r2SCAN predicts that Cu2ZnCl4 (#121) has a high-frequency dielectric constant of 3.73. r2SCAN gives NaLi3Zn2Cl8 (#1) a high-frequency dielectric constant of 2.52.